{"compound": "CuIr2Ta", "space_group": "No. 139", "method": "r²SCAN+SOC", "density of electronic states g(E) within roughly 0.2 eV on either side of the Fermi level [states/eV per atom]": 0.522, "avg. Fermi velocity v_F [10⁵ m/s]": 5.015}